{"compound": "CuO₅Ti₂", "space_group": "No. 15", "method": "HSE06", "electronic permittivity": 5.34, "refractive index": 2.31, "birefringence": 0.093, "reflectance below the gap": 0.157, "electronic polarisability [Å³ per formula unit]": 11.9}
{"compound": "InSbS4", "space_group": "P2/m", "method": "HSE06", "electronic permittivity": 6.92, "refractive index": 2.63, "birefringence": 0.438, "reflectance below the gap": 0.202, "electronic polarisability [Å³ per formula unit]": 21.9}